According to HISS, the (110) surface of Ga2PSb (I-42d) (12.3 Å film) has a theoretical electronic band gap of 1.64 eV.
At the r2SCAN+rVV10 level, the (110) MgTaNi₂ surface (No. 123) (6.5 Å thin film) shows a density of states within about 0.2 eV of the Fermi energy of 0.633 states/eV per atom.
At the DFT-HSE06 level, Ba₄Ru₄AsP₃ (No. 107) shows a ΔE_f of -0.97 eV per atom.
According to DFT-PBEsol, AgCuZn2 (I-4m2) has a density of states within about 0.4 eV of the Fermi energy of 0.228 states/eV per atom.
At the r2SCAN+D3(BJ) level, YSc2H3I6 (Cm) shows a ΔE_f of -1.41 eV per atom.
According to r2SCAN+SOC, CaAuAl (P4/nmm) has a ΔE_f of -0.74 eV per atom.
According to HISS, the (0001) surface of La3Co3Bi (P63/m) (10.6 Å film) has a density of states within about 0.2 eV of the Fermi energy of 0.232 states/eV per atom, a spin polarization near the Fermi level of -31.97 % and a maximum local spin moment of 1.951 Bohr magnetons.
According to DFT-PBEsol, BaPdO₃ (No. 186) (remark: without LO-TO splitting) has an ω_max(Γ) of 600 cm^-1.
At the AK13 level, Hg2AlGa3Se4 (Cm) shows an effective mass of electrons of 0.54 m_e.
At the DFT-r2SCAN level, Sb substituting for In in L12 Pt3In (Pm-3m) (1 in 8) shows a density of states within about 0.4 eV of the Fermi energy of 0.613 states/eV per atom.
According to DFT-HSE06, In substituting for Cd in BaCdOSe (P63mc) (1 in 8) (remark: doubtful: it includes the strain energy of another functional's geometry) has a substitutional energy of 0.93 eV.
According to r2SCAN+D3(BJ)-ATM, the (010) Sr₆Zn₅Al surface (No. 65) (16.2 Å thin film) has a WF of 2.76 eV.